Computed values

Compound	Space group	Method	Remark	Mixing energy relative to AlAs and AlP in the Fm-3m structure [meV/atom]
ordered AlAs0.5P0.5	P4/mmm	PBEsol	doubtful: the cell and its end members may not have kept one structure	19.22